First-principles data

According to PBE+D3(BJ), Hf2VSe3Te3 (space group P3m1) has a density of states within about 0.2 eV of the Fermi level of 0.434 states/eV per atom, a spin polarisation near the Fermi level of 48.26 % and a largest spin moment on one atom of 1.295 μB.

According to LDA, ThGa2 (space group P6/mmm, No. 191) has a density of states within about 0.2 eV of the Fermi level of 0.235 states/eV per atom and a mean Fermi velocity of 4.684 10⁵ m/s.